Ba3TaNbO8 (R3m) by r2SCAN+D3(BJ)-ATM → E_f -3.2 eV per atom
LiClF (I4/mmm) by RPA@r2SCAN → E_f -1.9 eV per atom
LaIrRh (Imma, #74) by PET-OMat-S (machine-learned potential) → E_f -0.7 eV per atom
Ti2Pt3 (I4/mmm, #139) by GGA-PBEsol → E_f -0.9 eV per atom
MgHfCuZn (F-43m, #216) by optPBE-vdW → E_f -0.2 eV per atom
Cd3Zn4S7 (R3m, #160) by r²SCAN → E_f -0.9 eV per atom
Li2Sc2STe3 (C2, #5) by HSE06 (remark: doubtful: it includes the strain energy of another functional's geometry) → E_f -1.3 eV per atom
Sc3Al2N5 (I4/mmm, #139) by PET-OMAD-S (machine-learned potential) → E_f -1.7 eV per atom
Hf4GeC2S (P-6m2, #187) by GGA-PBEsol → E_f -1.2 eV per atom
Sc3Pt2Zn (P4/mmm, #123) by optB88-vdW → E_f -1.0 eV per atom
LaW2Al4 (I4/mmm, #139) by MACE-MPA-0 (machine-learned potential) → E_f -0.3 eV per atom
LaScO3 (Imma, #74) by r²SCAN → E_f -3.8 eV per atom
KAuF4 (I4/mcm, #140) by SevenNet-l3i5 (machine-learned potential) → E_f -1.8 eV per atom
MgLuCu2 (Fm-3m, #225) by SevenNet-l3i5 (machine-learned potential) → E_f -0.2 eV per atom
CaFI (P4/nmm, #129) by r²SCAN → E_f -3.1 eV per atom
LaScSe2 (R3m, #160) by HSE06 → E_f -2.0 eV per atom
Ru4As6BiP (Cm, #8) by r2SCAN-L (remark: doubtful: it includes the strain energy of another functional's geometry) → E_f -0.3 eV per atom
MgHfAuZn (F-43m, #216) by MS2 → E_f -0.4 eV per atom
Sr2Y2CuAgSe6 (Amm2, #38) by MACE-MPA-0 (machine-learned potential) → E_f -1.5 eV per atom
Ga2InAsS3 (Cm, #8) by r2SCAN+rVV10 (remark: doubtful: it includes the strain energy of another functional's geometry) → E_f -0.7 eV per atom
PbLa2TiO6 (P2_1/c, #14) by r²SCAN → E_f -3.1 eV per atom
Hf2SnPtTe8 (P3m1) by LDA (remark: doubtful: it includes the strain energy of another functional's geometry) → E_f -0.5 eV per atom
CdHgSTe (Cm, #8) by SOGGA11 → E_f -0.4 eV per atom
HgSiF6 (R-3) by AM05 → E_f -2.7 eV per atom